{"formula": "trigonal dipotassium hexachlororuthenate", "sg": "No. 164", "xc": "SevenNet-l3i5 (machine-learned potential)", "remark": "doubtful: it relaxed to a cell whose proportions differ from the given one's by over 8%", "elastic constant C11 [GPa]": 24.24, "elastic constant C12 [GPa]": 10.36, "elastic constant C13 [GPa]": 3.34, "elastic constant C33 [GPa]": 8.43, "elastic constant C44 [GPa]": -0.44}
{"formula": "BaAgF6", "sg": "R-3m", "xc": "PET-MAD-S 1.6 (machine-learned potential)", "elastic constant C11 [GPa]": 82.36, "elastic constant C12 [GPa]": 43.32, "elastic constant C13 [GPa]": 31.07, "elastic constant C33 [GPa]": 124.8, "elastic constant C44 [GPa]": 5.52}
{"formula": "hexagonal CuLaP", "sg": "No. 194", "case": "lattice parameters set to LaPdP values", "xc": "PET-OMAD-S (machine-learned potential)", "elastic constant C11 [GPa]": 121.5, "elastic constant C12 [GPa]": 33.43, "elastic constant C13 [GPa]": 83.45, "elastic constant C33 [GPa]": 71.61, "elastic constant C44 [GPa]": 47.01}
{"formula": "cubic MnNi₁₅", "sg": "No. 221", "xc": "SevenNet-l3i5 (machine-learned potential)", "elastic constant C11 [GPa]": 180.4, "elastic constant C12 [GPa]": 221.8, "elastic constant C44 [GPa]": 146.3}
{"formula": "trigonal Co₃CuInSn", "sg": "No. 156", "xc": "SevenNet-l3i5 (machine-learned potential)", "elastic constant C11 [GPa]": 232.8, "elastic constant C12 [GPa]": 130.9, "elastic constant C13 [GPa]": 93.71, "elastic constant C33 [GPa]": 251.4, "elastic constant C44 [GPa]": 22.27}
{"formula": "tetragonal Ge₄Mn₂Sc", "sg": "No. 139", "xc": "DFT-r2SCAN", "remark": "doubtful: the cell is unstable against strain in DFT", "elastic constant C11 [GPa]": 87.03, "elastic constant C12 [GPa]": 113.7, "elastic constant C13 [GPa]": 23.28, "elastic constant C33 [GPa]": 121.8, "elastic constant C44 [GPa]": -18.45}
{"formula": "tetragonal AgCu₅Nb₂Ti₂", "sg": "No. 99", "xc": "PET-OMat-S (machine-learned potential)", "elastic constant C11 [GPa]": 143.4, "elastic constant C12 [GPa]": 151.9, "elastic constant C13 [GPa]": 100.1, "elastic constant C33 [GPa]": 211.2, "elastic constant C44 [GPa]": 40.21}
{"formula": "NbW4Co5", "sg": "P4/mmm", "xc": "PET-OMat-S (machine-learned potential)", "remark": "doubtful: the cell is unstable against strain in DFT", "elastic constant C11 [GPa]": 176.3, "elastic constant C12 [GPa]": 341.8, "elastic constant C13 [GPa]": 167.7, "elastic constant C33 [GPa]": 276.2, "elastic constant C44 [GPa]": 53.26}
{"formula": "tetragonal zinc monosulfide", "sg": "No. 136", "xc": "DFT-PBEsol", "remark": "doubtful", "elastic constant C11 [GPa]": 73.37, "elastic constant C12 [GPa]": 74.68}
{"formula": "tetragonal ClLiO₂", "sg": "No. 138", "xc": "PBEsol+D3", "remark": "doubtful: it relaxed to a cell whose proportions differ from the given one's by over 8%", "elastic constant C11 [GPa]": 35.07, "elastic constant C12 [GPa]": 25.19, "elastic constant C13 [GPa]": 22.58, "elastic constant C33 [GPa]": 29.46, "elastic constant C44 [GPa]": -1.00}
{"formula": "trigonal CrCs₂I₆Na", "sg": "No. 164", "xc": "PET-OMat-S (machine-learned potential)", "elastic constant C11 [GPa]": -1.43, "elastic constant C12 [GPa]": -9.48, "elastic constant C13 [GPa]": -34.26, "elastic constant C33 [GPa]": -68.58, "elastic constant C44 [GPa]": -0.34}
{"formula": "tetragonal Ga₃NbZr₄", "sg": "No. 139", "xc": "MACE-MPA-0 (machine-learned potential)", "elastic constant C11 [GPa]": 164.7, "elastic constant C12 [GPa]": 82.96, "elastic constant C13 [GPa]": 120.8, "elastic constant C33 [GPa]": 162.6, "elastic constant C44 [GPa]": 60.80}